formula	space group	case	functional	remark	formation energy [eV]
sudovikovite (PtSe2)	-	neutral point defect V_Pt, in-plane strain: +1.5% biaxial, plane: (0001), cell size: 27 atoms, μ_Pt at the Pt-rich limit	PBE	doubtful: it includes the strain energy of another functional's geometry	1.87
cubic WO3	-	neutral point defect V_O, 32-atom cell, W-rich growth conditions	PBE	-	0.51
SiGe	Pm	neutral Si-on-Ge antisite (site 1 of 4), 32-atom cell, Ge-rich	WC	doubtful: it includes the strain energy of another functional's geometry	-0.02
Al2AsBi	P3m1	neutral As interstitial, 36-atom cell, from the pure elements	PBE+D3(BJ)	doubtful: it includes the strain energy of another functional's geometry	1.21
orthorhombic Hf1 N1 Zr1	No. 31	neutral point defect V_Zr, 24-atom supercell, referenced to the pure elements	PET-OMAD-S (machine-learned potential)	-	3.50
hexagonal B2 Mn1	No. 191	neutral point defect V_B, 24-atom cell, B-rich growth conditions	r²SCAN	doubtful: it includes the strain energy of another functional's geometry	0.79
tetragonal Be1 Ta2	No. 140	neutral point defect V_Be, 24-atom cell, Ta-rich growth conditions	PBEsol	-	2.04
monoclinic Cu2 Ga2 S1 Se3	No. 5	neutral point defect V_Se (site 1 of 2), 32-atom supercell, referenced to the pure elements	PBE	-	2.27